Computed values

compound, space group, method, remark, top zone-centre optical mode [1/cm]
NaSrAlF6, P312, PET-MAD-S 1.6 (machine-learned potential), without LO-TO splitting, 556